First-principles data

C6H18N16O6 (space group P-1)
functional: r²SCAN+rVV10 shifted to the HSE06 gap
refractive index at 589 nm for light polarized at 36° to b: 1.50
refractive index at 589 nm at 30° to the c axis: 1.90
RI at 589 nm (vibration direction 46° from a): 2.28